* TiRh4Al3 (space group P4/mmm, #123): N12 density of states within about 0.2 eV of the Fermi level 0.522 states/eV per atom
* HfNiPtPd (space group Pmmm, #47), cell parameters taken from HfRhPtPd: PBEsol density of states within about 0.2 eV of the Fermi level 0.231 states/eV per atom, mean Fermi velocity 2.914 10⁵ m/s, largest spin moment on one atom 0.000 μB, Drude plasma energy (mean over directions) 2.481 eV, resistivity times mean free path, ρλ (mean over directions) 47.32 10⁻¹⁶ Ω m²
* NiS2 (space group Pnnm): LDA density of states within about 0.2 eV of the Fermi level 0.716 states/eV per atom
* ScCuZn2 (space group Fm-3m, #225): vdW-DF3-opt1 density of states within about 0.2 eV of the Fermi level 0.385 states/eV per atom, mean Fermi velocity 5.565 10⁵ m/s
* TlInS (space group Cmcm, #63), cell parameters taken from KInS: PBEsol density of states within about 0.2 eV of the Fermi level 0.122 states/eV per atom
* Ti4Ru3Cu (space group Pmmm, #47): HSE06 density of states within about 0.2 eV of the Fermi level 0.452 states/eV per atom
* SrAuSb (space group P-6m2, #187): LDA density of states within about 0.2 eV of the Fermi level 0.196 states/eV per atom
* Hf4AlPC2 (space group P-6m2, #187), cell parameters taken from Hf4InPC2: PBEsol density of states within about 0.2 eV of the Fermi level 0.415 states/eV per atom
* NbTiGe2 (space group P2/m, #10): PBEsol density of states within about 0.2 eV of the Fermi level 0.535 states/eV per atom, mean Fermi velocity 4.423 10⁵ m/s, shear modulus (Hill average) 63.59 GPa, Young's modulus (Hill average) 166.5 GPa, Drude plasma energy (mean over directions) 4.907 eV, resistivity times mean free path, ρλ (mean over directions) 11.70 10⁻¹⁶ Ω m²
* RhIr2 (space group P-3m1): PBEsol+SOC density of states within about 0.2 eV of the Fermi level 1.019 states/eV per atom
* TiRh2 (space group Cmmm, #65): PBEsol density of states within about 0.2 eV of the Fermi level 0.693 states/eV per atom, Drude plasma energy (mean over directions) 4.879 eV, resistivity times mean free path, ρλ (mean over directions) 9.457 10⁻¹⁶ Ω m²
* ZrTiSe4 (space group P2/m, #10), uniaxial strain ε = -3% along [010]: r2SCAN+D3(BJ) density of states within about 0.2 eV of the Fermi level 0.125 states/eV per atom, energy relative to the unstrained cell 7.692 meV/atom, uniaxial stress, positive in tension -3.448 GPa
* Nb4RuMo3 (space group P4/mmm, #123): WC density of states within about 0.2 eV of the Fermi level 0.635 states/eV per atom
* Rh7Co (space group Fm-3m): SCAN+rVV10 (remark: not the ground state) density of states within about 0.2 eV of the Fermi level 1.070 states/eV per atom, spin polarisation near the Fermi level -4.51 %, largest spin moment on one atom 2.274 μB
* Hf4CF3 (space group Pm-3m), on the lattice of Hf4CN3: HSE06 density of states within about 0.2 eV of the Fermi level 0.270 states/eV per atom
* Mo3Rh (space group Pm-3n, #223): OFR2 density of states within about 0.2 eV of the Fermi level 1.307 states/eV per atom